compound & space group & method & E_f (RPA) [eV atom⁻¹] & cohesive energy in the random-phase approximation [eV atom⁻¹] \\
\hline
Sc10Ge3Sb3 & P-62m & the RPA on formation and cohesion (on r2SCAN's orbitals) & -0.89 & 4.59 \\